formula  system  method  remark  result
HfO2(001) (monoclinic, clean surface)  ordered monolayer of the sulfonic acid C10H5F17O3S (R-SO3H → RSO3* + H*, R = 1H,1H,2H,2H-perfluorodecyl, H* on a surface anion), packing density 1.9 molecules/nm², 1 per supercell  r2SCAN+rVV10 on rev-vdW-DF2 geometries  this kind of calculation missed its lab check; such changes were mostly too negative; the surface may rebuild to a lower form; includes a rearrangement of the surface  surface-dipole contribution to the work function change on coating (vacuum-level step, no band bending) -0.28 eV
amorphous phase of In-Ga-Zn-O with 4:1:1 cation stoichiometry  O atom (bonded to 3 In, 1 Ga and 1 Zn; to 3 In and 1 Ga without the defect; 2.65 Å from the defect) at an O vacancy holding two H (charge 0; as two H on metals; the missing O was bonded to 3 In and 1 Zn; nearest metals In at 2.2 Å, Zn at 2.2 Å, In at 2.3 Å, In at 2.5 Å and Ga at 3.2 Å)  LAK on r2SCAN geometries  such values missed their lab check; a learned potential made the glass  oxygen-17 quadrupolar coupling C_Q -1.88 MHz